First-principles data

[GGA-PBEsol] YAuPb in F-43m, #216: formation energy per atom = -0.74 eV per atom
[GGA-PBEsol] Fe3Ag in Pm-3m, #221, neutral Fe-on-Ag antisite defect (FeAg), calculated in a cell of 32 atoms: N(E) within ~0.4 eV of EF = 1.021 states/eV per atom, spin polarisation in the vicinity of the Fermi level = -51.82 %, M_tot per cell = 64.09 Bohr magnetons, largest local magnetic moment (spin contribution) = 2.589 Bohr magnetons
[GGA-PBE] MgZn2O3 in P63mc: unit-cell edge length a = 3.295 Å, lattice constant c = 15.73 Å
[DFT-LDA] γ-HMnO2 in P21/c, #14: largest local magnetic moment (spin contribution) = 3.733 Bohr magnetons